Calculated properties

Ca3GaAlSn2 (#44) by r2SCAN -> states at Fermi level with spin-orbit coupling 0.26 per eV per atom
La2PtS (#166) by r²SCAN+rVV10 -> mean Bader basin volume (La) 22.2 Å³, mean Bader basin volume (Pt) 33.0 Å³, mean Bader basin volume (S) 29.7 Å³